Compound  Symmetry  Case  Functional  Remark  Static k value
CaO2  No. 33  -  r2SCAN+D3(BJ)-ATM  -  8.6
LiNbOsGe  No. 216  -  N12  -  41.3
Sr2AlAsO6  No. 225  +2% [111] uniaxial strain, lateral dimensions fixed  PBEsol  doubtful  19.8
Fr2Li2Hg2Te3Se  No. 5  -  PBEsol  doubtful  14.4